Calculated properties

[r²SCAN] Ga2 Ir2 La3 in Pbcm, orthorhombic: nearest neighbours (Ir–Ga) = 2.61 Å, nearest neighbours (La–Ir) = 2.91 Å, nearest neighbours (La–Ga) = 3.11 Å
[r2SCAN+rVV10] InSeBr in P21/c: nearest neighbours (In–Se) = 2.62 Å, nearest neighbours (In–Br) = 2.80 Å
[r2SCAN+rVV10] C12H14AgF6N6Sb in C2/c, monoclinic: nearest neighbours (C–H) = 1.08 Å, nearest neighbours (C–N) = 1.32 Å, nearest neighbours (Sb–F) = 1.89 Å, nearest neighbours (Ag–N) = 2.10 Å
[r²SCAN] Ge2 Ni5 Sc1 in Immm, orthorhombic: nearest neighbours (Ni–Ge) = 2.28 Å, nearest neighbours (Sc–Ge) = 2.82 Å
[r²SCAN] B3 Ni5 in I4/mcm, tetragonal: nearest neighbours (B–B) = 1.79 Å, nearest neighbours (Ni–B) = 2.05 Å
[r²SCAN] ScZrMnCo3 in R3m: nearest neighbours (Mn–Co) = 2.46 Å, nearest neighbours (Sc–Co) = 2.87 Å, nearest neighbours (Zr–Co) = 2.88 Å
[r²SCAN] Ga1 La1 Pd4 in Cmmm, orthorhombic: nearest neighbours (Pd–Ga) = 2.60 Å, nearest neighbours (La–Pd) = 2.97 Å
[r2SCAN+rVV10] As1 Ba2 Sb2 Sn2 in C2/m, monoclinic: nearest neighbours (Sn–As) = 2.69 Å, nearest neighbours (Sn–Sb) = 2.90 Å, nearest neighbours (Ba–As) = 3.30 Å
[r2SCAN+U] RbCe2Cl6 in C2/c: nearest neighbours (Ce–Cl) = 2.89 Å, nearest neighbours (Rb–Cl) = 3.29 Å
[r²SCAN] Ag3 Al1 Ca2 Sn4 in P-4m2, tetragonal: nearest neighbours (Ag–Sn) = 2.66 Å, nearest neighbours (Al–Sn) = 2.79 Å, nearest neighbours (Ca–Ag) = 3.39 Å
[r2SCAN+U] Br1 I6 U2 in P1, triclinic: nearest neighbours (U–Br) = 2.68 Å, nearest neighbours (U–I) = 2.92 Å
[r²SCAN] ordered In0.2Ga0.8 in I4/mmm, tetragonal: nearest neighbours (Ga–Ga) = 2.49 Å, nearest neighbours (In–Ga) = 3.25 Å
[r2SCAN+rVV10] Ba1 S4 Sr1 V1 in P21/m, monoclinic: nearest neighbours (V–S) = 2.19 Å, nearest neighbours (Sr–S) = 2.99 Å, nearest neighbours (Ba–S) = 3.16 Å
[r2SCAN+rVV10] C10H14O2 in Cc: nearest neighbours (C–H) = 1.09 Å, nearest neighbours (C–O) = 1.21 Å
[r²SCAN] Hf1 La1 N1 O2 in I212121, orthorhombic: nearest neighbours (Hf–N) = 2.07 Å, nearest neighbours (Hf–O) = 2.12 Å, nearest neighbours (La–O) = 2.44 Å
[r²SCAN] Ga1 Rh2 Th1 in P63/mmc, hexagonal: nearest neighbours (Rh–Ga) = 2.61 Å, nearest neighbours (Th–Rh) = 2.96 Å
[r²SCAN] Ta2NbRu in P4/mmm: nearest neighbours (Ta–Ru) = 2.77 Å, nearest neighbours (Ta–Nb) = 2.82 Å
[r²SCAN] Zr2AlSi in Amm2: nearest neighbours (Al–Si) = 2.50 Å, nearest neighbours (Zr–Al) = 2.80 Å, nearest neighbours (Zr–Si) = 2.80 Å
[r²SCAN] Ag3 Mg1 Sc5 in P63/mcm, hexagonal: nearest neighbours (Sc–Ag) = 2.78 Å, nearest neighbours (Mg–Mg) = 3.08 Å, nearest neighbours (Sc–Sc) = 3.08 Å
[r2SCAN+U+rVV10] TlGeVCl6 in P312: nearest neighbours (V–Cl) = 2.40 Å, nearest neighbours (Ge–Cl) = 2.63 Å, nearest neighbours (Tl–Cl) = 3.13 Å
[r2SCAN+rVV10] Se3 Sn2 in R-3m, rhombohedral: nearest neighbours (Sn–Se) = 2.74 Å
[r2SCAN+rVV10] Cs4BiSbCl12 in I41/amd: nearest neighbours (Sb–Cl) = 2.40 Å, nearest neighbours (Bi–Cl) = 2.70 Å, nearest neighbours (Cs–Cl) = 3.51 Å
[r²SCAN] Am1 K2 O12 P4 in I-4, tetragonal: nearest neighbours (P–O) = 1.48 Å, nearest neighbours (Am–O) = 2.52 Å, nearest neighbours (K–O) = 2.78 Å
[r²SCAN] La3Ir4Si4 in Immm: nearest neighbours (Si–Si) = 2.41 Å, nearest neighbours (Ir–Si) = 2.43 Å, nearest neighbours (La–Ir) = 3.14 Å, nearest neighbours (La–Si) = 3.16 Å